Simulation summary

Task: estimate the r²SCAN+U result for NbO<sub>4</sub>Ti (P2<sub>1</sub>2<sub>1</sub>2) (remark: the magnetic order is undecided).
Answer: net moment 0.0 μB/atom